Compound & Symmetry & System & Theory & Remark & Energy of formation [eV per atom] \\
\hline
AlLaH$_{6}$ & Fm$\bar{3}$m, no. 225 & - & LAK & - & -0.2 \\
LiNa$_{2}$SbS$_{4}$ & P$\bar{4}$2m, no. 111 & - & optB86b-vdW & - & -0.8 \\
SnCuY$_{2}$ & P4/mmm, no. 123 & - & HSE06 & - & -0.5 \\
RbCs5P2 & P3m1 & - & PET-OMat-S (machine-learned potential) & - & -0.1 \\
AlScB$_{4}$ & P6/mmm, no. 191 & 1 + 1 superlattice & RPA@r²SCAN & - & -0.5 \\
Ga4SiO8 & C2/m & - & r²SCAN+D3(BJ)-ATM & doubtful: it includes the strain energy of another functional's geometry & -2.3 \\
LaTiBiO6 & P312 & - & r²SCAN & - & -2.5 \\
Al$_{3}$BP$_{3}$N & Pmm2, no. 25 & - & r²SCAN & - & -0.5 \\